First-principles data

PBEsol ΔSCF on r²SCAN+rVV10 geometries gives a C atom (bonded to 3 H and C) of intact adsorbed acetic acid on wurtzite ZnO(101̄0) bearing 11.9 F per nm² after fluorination (coverage = 0.75/nm2) (remark: its lab check passed, but had no case like this; the surface is metastable, as it has a lower form) a core-level C 1s binding energy (from the vacuum level of the adsorbate-free surface, calibrated to one measured line) of 291.34 eV.
HSE06 ΔSCF on r²SCAN+rVV10 geometries gives a C atom (in C4H10Al; bonded to 2 H, C and Al; one of 2 alike) of reacted AlEt3 (split into C4H10Al (on Ge) and C2H5 (on Ge)) on p(2×2) asymmetric-dimer reconstruction of clean Ge(100) (coverage = 0.78/nm2) (remark: its lab check passed, but had no case like this; other products may be lower) a core-level C 1s binding energy (from the vacuum level of the adsorbate-free surface, calibrated to one measured line) of 288.41 eV.
r²SCAN ΔSCF on r²SCAN+rVV10 geometries gives a C atom (in C13H17HfO; bonded to 3 C and Hf; one of 2 alike) of reacted Hf(MeCp)2Me(OMe) (split into C13H17HfO (on O) and CH3 (on Ru)) on Ru(0001), with a quarter layer of O in hcp hollows (2×2) (coverage 0.57 per nm²) (remark: its lab check passed, but had no case like this; other products may be lower) a core-level C 1s binding energy (from the Fermi level, calibrated to one measured line) of 284.74 eV.
PBEsol ΔSCF on r²SCAN+rVV10 geometries predicts that a C atom (bonded to O and 2 C, and to O of the surface) of intact adsorbed hexafluoroacetylacetone (enol) on hydroxylated monoclinic HfO2(001), with 7.6 bridging OH per nm² (coverage 0.95 per nm²) (remark: its lab check passed, but had no case like this; at best metastable, as a reacted form is lower) has a core-level C 1s binding energy (from the vacuum level of the adsorbate-free surface, calibrated to one measured line) of 294.00 eV.
PBEsol ΔSCF on r²SCAN+rVV10 geometries predicts that a C atom (in C2H5; bonded to 2 H and C, and to Ga of the surface) of reacted AlEt3 (split into C4H10Al (on Ga and O) and C2H5 (on Ga)) on bare (010) face of beta-Ga₂O₃ (coverage = 0.73/nm2) (remark: its lab check passed, but had no case like this; the surface is metastable, as it has a lower form; other products may be lower) has a core-level C 1s binding energy (from the vacuum level of the adsorbate-free surface, calibrated to one measured line) of 289.50 eV.
PBEsol ΔSCF on r²SCAN+rVV10 geometries gives a C atom (bonded to 3 H and C) of intact adsorbed EtCOOH on bare monoclinic ZrO2(-111) (coverage 0.75 per nm²) (remark: its lab check passed, but had no case like this; at best metastable, as a reacted form is lower; a bond of the surface opens) a core-level C 1s binding energy (from the vacuum level of the adsorbate-free surface, calibrated to one measured line) of 289.76 eV.
r²SCAN ΔSCF on r²SCAN+rVV10 geometries gives a C atom (bonded to 2 H, N and C; C-N 1.45 Å, C-C 1.53 Å; one of 3 alike) of intact adsorbed Hf(NEtMe)4 on clean AlN(101̄0) (coverage = 0.59/nm2) (remark: its lab check passed, but had no case like this; partly dissociated, with a bond stretched by over 18%; at best metastable, as a reacted form is lower) a core-level C 1s binding energy (from the vacuum level of the adsorbate-free surface, calibrated to one measured line) of 291.00 eV.
HSE06 ΔSCF on r²SCAN+rVV10 geometries predicts that a C atom (in C8H23N4Ta; bonded to 3 H and N; one of 7 alike) of the adsorbed product of the step O-Ta(NMe2)4* + H → O-Ta(NMe2)3(NMeCH2)* + H2 (earlier: Ta(NMe2)5 binds at O-H and loses NMe2 as HNMe2) on α-cristobalite SiO₂(101) surface with 4.9 single silanol groups per nm² (coverage = 0.61/nm2) (remark: its lab check passed, but had no case like this; the product may have lower forms) has a core-level C 1s binding energy (from the vacuum level of the adsorbate-free surface, calibrated to one measured line) of 291.00 eV.